## tetragonal SnSi9 [I-4, tetragonal]
GFN1-xTB (tight binding) results
elastic stiffness constant C13: 65.11 GPa
elastic stiffness constant C33: 128.8 GPa
elastic stiffness constant C44: 54.01 GPa
Poisson's ratio (Hill): 0.284
empirically estimated Vickers hardness: 6.561 GPa
v_L (polycrystal): 7.275 km/s